Calculated properties

HSE predicts that Hg₂As₂PI (space group C2/c) has a computed least direct gap of 1.66 eV.
r2SCANh gives AgPS (space group I4̄) a computed least direct gap of 2.61 eV and a density of 3.84 g/cm³.